DFT results

Nb2Ta5 [R-3m] by DFT-PBEsol → bulk resistivity at room temperature 16.6 uOhm cm
AlW2Si3 [P4mm] by DFT-r2SCAN → bulk resistivity at room temperature 24.1 uOhm cm
InAgTi4N2 [P-6m2] by DFT-r2SCAN → bulk resistivity at room temperature 49.7 uOhm cm
InMg7 [P-6m2] by DFT-PBEsol → bulk resistivity at room temperature 8.1 uOhm cm
ZnCuPtSr [R3m] by DFT-r2SCAN → bulk resistivity at room temperature 13.1 uOhm cm
Y2RuSi [P4/mmm], on the lattice of Y2RuAl by DFT-r2SCAN → bulk resistivity at room temperature 18.2 uOhm cm
Zr3ON [R32] by DFT-r2SCAN → bulk resistivity at room temperature 85.8 uOhm cm
SnAlNb4C2 [P-6m2] by DFT-r2SCAN → bulk resistivity at room temperature 27.4 uOhm cm